1. Ge2RhTe6V (R3), 2D slab, 2-layer stack: PBE+D3(BJ) cleavage energy 0.52 J/m²